Calculated properties

Q: What does PET-OMat-S (machine-learned potential) give for a neutral native molybdenum interstitial in In3MoZr4 in P4/mmm, #123 (32-atom simulation cell, with respect to the elemental phases)?
A: The E_f is 2.88 eV.

Task: estimate the r²SCAN+D3(BJ) result for a neutral Mg-on-La antisite in MgLaSn6 in P4/mmm (32-atom cell).
Answer: DOS near E_F (about ±0.4 eV) 0.434 states/eV per atom

Task: estimate the PBEsol+DMFT result for the neutral palladium vacancy (site 1 of 4) in Pd9Cr2Sb in P4/mmm, #123 (24 atoms per supercell).
Answer: largest lasting magnetic moment of any d shell in the paramagnetic regime 4.343 Bohr magnetons and largest instantaneous d-shell magnetic moment 4.430 Bohr magnetons

Q: What does HSE06 give for Co substituting for Ni in ZrNiInSe3 in Cmcm (1 in 6)?
A: The largest single-site spin moment (m_max) is 2.432 Bohr magnetons.

Task: estimate the r2SCAN result for the ScLa2Ge2 (1 0 0) surface in P4/mbm, #127 (11.2 Å thick).
Answer: mean nearest-neighbour (NN) spacing 2.861 Å, height difference between the highest and lowest nuclei in the film 10.20 Å and min. internuclear distance 2.581 Å

Q: What does HSE06 give for cadmium on the titanium site in ilmenite-type TiMgO3 (7.14% Cd-doped)?
A: The theoretical largest energy gap near the Fermi level is 3.341 eV, the theoretical gap between the highest occupied and lowest unoccupied levels is 1.739 eV, the net magnetic moment of the simulation cell (spin only) is 2 Bohr magnetons and the largest single-site spin moment (m_max) is 0.442 Bohr magnetons.
As measured, undoped TiMgO3 (geikielite, R-3) has a band gap of 3.7 eV.

Task: estimate the MACE-MPA-0 (machine-learned potential) result for the Cu4Pt2La3 (1 1 0) surface in C2/m, #12 (7.9 Å thick).
Answer: specific surface energy 1.06 J/m²

Q: What does TASK give for the SrSeO3 (0 0 1) surface in P2_1/m, #11 (6.2 Å thick) (remark: doubtful)?
A: The theoretical band gap is 5.70 eV.

Task: estimate the r2SCAN result for InAgS2 in Pmn2_1, #31.
Answer: unit cell dimension a 4.138 Å, b lattice parameter 8.313 Å and cell length c 5.805 Å

Q: What does SCAN give for Mg7BeC16 in Immm (middle pair) (remark: doubtful: it includes the strain energy of another functional's geometry)?
A: The defect pairing energy (negative when pairing is favourable) is -0.280 eV.

Task: estimate the AM05 result for half-Heusler BiNiZr.
Answer: DOS near E_F (about ±0.4 eV) 0.686 states/eV per atom

Q: What does PET-OMAD-S (machine-learned potential) give for GaAl3Li2Sc4 in Amm2, #38?
A: The G_VRH is 28.88 GPa, the E_VRH is 74.11 GPa, the highest Γ-point phonon frequency of the simulation cell is 435.4 cm^-1, the mixing enthalpy with respect to P4/mbm Sc2LiGa2 and P4/mbm Sc2LiAl2 is 0.507 meV atom⁻¹, the VRH Poisson's ratio is 0.283 and the polycrystalline longitudinal sound velocity is 5.711 km/s.

Task: estimate the r²SCAN+rVV10 result for lithium on the germanium site in monoclinic In2Ge2O7 (on 1 of 6 sublattice sites) (remark: doubtful).
Answer: theoretical largest energy gap near the Fermi level 1.188 eV
Experimentally, undoped In2Ge2O7 (C2/m) has a band gap of 4.43 eV.

Task: estimate the r2SCAN result for P substituting for Te in La2AsTe in R3m (1 in 13).
Answer: substitutional energy 0.94 eV

Q: What does r²SCAN+D3(BJ)-ATM give for gold on the cadmium site in chalcopyrite CdSiAs2 (on 1 of 10 sublattice sites)?
A: The substitutional energy is 1.14 eV.

Task: estimate the LDA result for rhodium on the copper site (next to 6 Ag and 6 Cu) in Al2Cu2Ag3 in R3m, #160 (on 1 of 8 sublattice sites).
Answer: DOS near E_F (about ±0.4 eV) 0.323 states/eV per atom

Q: What does PBEsol give for the CoFe4Zr5 (1 1 0) surface in P4/mmm, #123 (8.8 Å thick)?
A: The DOS near E_F (about ±0.2 eV) is 0.944 states/eV per atom and the largest single-site spin moment (m_max) is 1.048 Bohr magnetons.

Q: What does HSE06 give for tin on the gallium site (next to 2 As and 2 P) in Ga3PAs2 in C222, #21 (16.7% Sn-doped)?
A: The theoretical largest energy gap near the Fermi level is 1.003 eV and the theoretical gap between the highest occupied and lowest unoccupied levels is 0.000 eV.

Task: estimate the PBEsol result for CuFeNb3 in Fmmm, #69.
Answer: DOS near E_F (about ±0.4 eV) 1.096 states/eV per atom

Task: estimate the r2SCAN result for the InNbHfC (11-20) surface in P-3m1, #164 (8.1 Å thick).
Answer: mean nearest-neighbour (NN) spacing 2.364 Å, height difference between the highest and lowest nuclei in the film 6.548 Å and min. internuclear distance 2.079 Å

Task: estimate the HSE06 result for RbMg2Hg2As3 in Pmmm.
Answer: unit cell dimension a 4.445 Å, b lattice parameter 4.475 Å, cell length c 10.75 Å, D_calc 5.905 g/cm3, mean nearest-neighbour (NN) spacing 2.826 Å and average bond length from Rb to its 20 closest atoms 4.110 Å

Task: estimate the HSE06 result for the Y5SbBi4 (1 0 0) surface in Immm, #71 (8.8 Å thick).
Answer: DOS near E_F (about ±0.2 eV) 0.079 states/eV per atom

Q: What does r2SCAN give for bismuth on the selenium site (site 2 of 3) in Pb5Mg2S4Se3 in Cm, #8 (on 1 of 9 sublattice sites)?
A: The unit cell dimension a is 7.148 Å, the b lattice parameter is 4.128 Å, the cell length c is 24.37 Å, the doped-site bond distance d_avg, averaged over the 6 nearest neighbours is 3.051 Å and the relative change in mean atomic volume is 1.194 %.

Q: What does PBEsol give for Cd substituting for Ti in Ti3AlC in R-3m (1 in 21)?
A: The DOS near E_F (about ±0.4 eV) is 0.663 states/eV per atom.